DFT results

crystal	space group	system	method	result
vanadium disilicide (VSi₂)	Ccce, No. 68	(010) slab	r2SCAN	surface energy 2.21 J/m²
Ti₃Rh₅B₂	P4/mbm, No. 127	-	r2SCAN	shear modulus G 102 GPa; Young's modulus E 267 GPa
AgAlTeSe (110)	I2₁2₁2₁, No. 24	-	r2SCAN+rVV10	surface energy 0.47 J/m²
Rb2Ba3Ta2W2O15	P-3m1	-	r2SCAN	computed band gap 3.13 eV
Cu₁₂MgAl₃S₁₅Cl	R3m, No. 160	-	r2SCAN	transparency bandwidth above the lowest plasmon energy 0.00 eV; bandwidth of hyperbolic dispersion 0.00 eV; chroma √(a*² + b*²) 17; CIELAB L* 35; CIELAB red–green component 10; b* color value (+ yellow, − blue) 13
CoNiPt	Imm2	(110) surface	r2SCAN	work function φ 5.11 eV
Y₁₂Cu₅Sn	Immm, No. 71	-	r2SCAN	atomic volume 26.0 Å^3/atom
yttrium oxyselenide (Y₂O₂Se)	P6₃/mmc, No. 194	-	r2SCAN+rVV10	shear modulus G 67 GPa; Young's modulus E 169 GPa
CrTiTaO₆	P4₂nm, No. 102	-	r2SCAN+U	bulk elastic modulus 235 GPa
ScSe₂	C2/m, No. 12	-	r2SCAN	computed band gap 0.42 eV
KHg₂AlTe₄	C222₁, No. 20	-	Boltzmann equation in r2SCAN	mean phonon Γ/ω (r2SCAN, 300 K) 8.2 %
NaBa2GaSe4	Pnma	-	HSE06	computed smallest direct gap 3.09 eV
CsAgCdTe2	Pnma	-	HSE06+D3	formation enthalpy -0.68 eV/atom
InRhO₃	R3c, No. 161	temperature: 300	Boltzmann equation in PET-MAD, on a structure that the potential relaxed and DFT didn't	average lattice thermal conductivity at 300 K from the Boltzmann transport equation with a machine-learned potential 24.49 W/(m·K); largest principal value of the lattice thermal conductivity tensor at 300 K (machine learning interatomic potential, phonon BTE) 24.98 W/(m·K); κL along the lowest-κ direction at 300 K (MLIP, BTE) 23.51 W/(m·K); max-to-min anisotropy ratio of the phonon thermal conductivity at 300 K from BTE calculations with a machine-learned force field 1.06; mean phonon thermal conductivity κph at 300 K for isotopically pure material (Boltzmann transport, machine-learned force field) 24.52 W/(m·K); phonon ⟨Γ/ω⟩ at 300 K (MLIP, BTE) 0.86 %
ScSbO₄	Cmmm, No. 65	-	r2SCAN, quasi-harmonic to first order	αV/3 at 300 K (r2SCAN) 4.1 10⁻⁶/K; average linear thermal expansion coefficient from 300 to 1000 K calculated with r2SCAN 5.5 10⁻⁶/K; Grüneisen γ (300 K, r²SCAN) 0.87; (∂P/∂T)_V at 300 K (r2SCAN) 2.22 MPa/K
CaInGaO₄	Pnma, No. 62	carriers: electrons	HSE06	minimum vertical separation between the two lowest conduction bands near the CBM (HSE06) 1.6 eV; minimum vertical separation between the two lowest conduction bands near the CBM (HSE06, up to 5 eV) 1.60 eV
Cu₂MgTiO₄	C2/m, No. 12	-	r2SCAN+U	ε∞ 5.74; frequency of the lowest-lying optic mode at the zone centre 81 cm-1; highest phonon frequency at Γ with the non-analytical term correction 768 cm-1; lowest polar transverse optical phonon frequency ωTO 106 cm-1; Δn(0) 3.65
Cs4Al2O4(O2)	C2	-	r2SCAN0	total magnetic moment per atom 0.00 Bohr magnetons per atom
K₂GeH₂	P1̄, No. 2	-	r2SCAN, for the best-conducting or the mean polarisation	lowest plasmon energy for the electric field along the most conductive direction or averaged over directions 1.68 eV
RaNbO3	P63/mmc	-	r2SCAN	transparency bandwidth above the lowest plasmon energy 0.00 eV; bandwidth of hyperbolic dispersion 0.00 eV; chroma √(a*² + b*²) 26; CIELAB L* 27; CIELAB red–green component 21; b* color value (+ yellow, − blue) -16
D022 HfAl3	I4/mmm	spin-orbit: if heavy	the Boltzmann equation for a metal (on r2SCAN's electron-phonon coupling, with PBEsol's spin-orbit correction)	intrinsic (phonon-limited) resistivity ρ at 300 K 9.64 uOhm cm; phonon-limited resistivity at 300 K along the most conductive direction (r2SCAN, with any spin-orbit correction) 9.38 uOhm cm; ρ_max/ρ_min over directions (r2SCAN, SOC-corrected where applicable) 1.09; r2SCAN electron mean free path at 300 K, including any spin-orbit correction 16.9 nm; τ_Drude (300 K, r2SCAN, SOC-corrected where applicable) 20.5 fs; ρ(300 K) for 8 nm × 8 nm wire (r2SCAN, SOC-corrected where applicable) 28.6 uOhm cm
AlWO4	C2/m	temperature: 300	Boltzmann equation in the hybrid HSE06	orientationally averaged κph at T = 300 K from the BTE with HSE06 force constants 31.80 W/(m·K); min. principal κL (300 K, BTE, HSE06) 18.04 W/(m·K); lattice thermal conductivity anisotropy ratio κ_max/κ_min at 300 K (BTE, HSE06) 2.46; phonon ⟨Γ/ω⟩ at 300 K (HSE06, BTE) 0.90 %; κC/(κP + κC) at 300 K (phonon BTE, HSE06) 1.51 %
tin monosulfide (SnS)	Ama2, No. 40	temperature: 600, bands: hse06, carriers: holes, doping: 19	AMSET without the carriers' screening of phonons (r2SCAN's bands fitted to HSE06's, with spin-orbit coupling)	polar optical phonon (POP) fraction of intrinsic hole scattering at 600 K 83 %; inverse hole lifetime due to polar phonons in the impurity-free crystal at 600 K 106.7 per ps; S (AMSET, p = 10¹⁹ cm⁻³, T = 600 K) 280 μV K⁻¹
CuBe₂AlO₄	P3̄m1, No. 164	-	HSE06	computed smallest direct gap 3.78 eV